Calculated properties

Task: estimate the r²SCAN+rVV10 result for P213 CoSi(100) on P42/mnm TiO2(100) (remark: this method failed a lab check: work of separation).
Answer: ideal work of separation 0.933 J m-2